[DFT-PBEsol] single Ru adatom on the Cu_0.75Ag_0.25 top layer of Cu(111) (remark: the same calculation in r2SCAN+rVV10 missed its lab check on metal adatoms; the added element's arrangement is assumed): adsorption energy referenced to the isolated gas-phase atom (negative if bound) = -4.130 eV